DFT results

Q: What does r2SCAN give for the Cd_Bi defect in Zr6PdBi2 [P31m] (1/6 substitution)?
A: The ΔE_sub is 1.4 eV.

Task: estimate the PBEsol result for the Fe_Ni defect in NiAgCu2 [P4/mmm] (1/8 substitution).
Answer: ΔE_sub 0.5 eV

Q: What does r2SCAN give for the Lu_Y defect in Y3Sc2Sb3 [P6_3/mcm] (1/12 substitution)?
A: The ΔE_sub is 0.3 eV.

Q: What does r2SCAN+D3(BJ) give for the Sb_Se defect (site 4 of 5) in Hf4S3Se5 [P3m1] (1/20 substitution)?
A: The ΔE_sub is 2.8 eV.

Task: estimate the optB88-vdW result for the P_S defect (site 3 of 3) in In2Sb2S3Te3 [R3m] (1/12 substitution) (remark: doubtful: it includes the strain energy of another functional's geometry).
Answer: ΔE_sub 1.7 eV

Q: What does SOGGA give for the Ag_Cu defect in La3Cu4Al4 [I-42m] (1/12 substitution) (remark: doubtful: it includes the strain energy of another functional's geometry)?
A: The ΔE_sub is 0.0 eV.

Task: estimate the SG4 result for the W_Cd defect in chalcopyrite cadmium silicon arsenide (1/8 substitution).
Answer: ΔE_sub 3.4 eV

Q: What does PBEsol give for the Mn_Ni defect in W6PtNi [P4/mmm] (1/4 substitution)?
A: The ΔE_sub is 0.9 eV.

Q: What does rev-vdW-DF2 give for the Au_Pd defect (next to 1 As) in V2Pd8As [P-1] (1/24 substitution) (remark: doubtful: it includes the strain energy of another functional's geometry)?
A: The ΔE_sub is 0.4 eV.

Q: What does SevenNet-0 (machine-learned potential) give for the Au_Cu defect in stannite CCdTS [I-42m] (1/8 substitution)?
A: The ΔE_sub is 0.8 eV.

Q: What does PBEsol give for the N_C defect (next to 3 Hf and 3 Ta) in V2HfTa2C5 [R3m] (1/20 substitution)?
A: The ΔE_sub is -1.5 eV.

Q: What does r2SCAN+rVV10 give for Pd substituting for Mg (4-fold site) in Mg2SiO4 [Cmc21] (1 in 12) (remark: doubtful: it includes the strain energy of another functional's geometry)?
A: The ΔE_sub is 6.1 eV.

Task: estimate the PBEsol result for the Re_Mn defect in In2CuMnS4 [I-42m] (1/4 substitution).
Answer: ΔE_sub 2.8 eV

Q: What does HSE06 give for the Sn_Se defect (site 2 of 3) in wurtz-stannite Cu2CdSiSe4 (1/16 substitution)?
A: The ΔE_sub is 2.7 eV.

Q: What does r2SCAN give for the Hg_Ga defect (site 6 of 6) in In2Ga6P7As [R3m] (1/18 substitution)?
A: The ΔE_sub is 2.0 eV.

Task: estimate the HSE06 result for Ga substituting for Zn (site 2 of 3) in Sr2Zn4In3Ge [C222] (1 in 12).
Answer: ΔE_sub -0.3 eV